Calculated properties

rev-vdW-DF2 predicts that a nanosheet of CrPI (double layer, interlayer rotation 180°, P at the Cr top site) has a net magnetic moment μ of 0.67 μB per atom.
DFT-LDA predicts that NbWGeSi$_3$ (No. 8) has a density of states within about 0.4 eV of the Fermi energy of 0.265 states/eV per atom.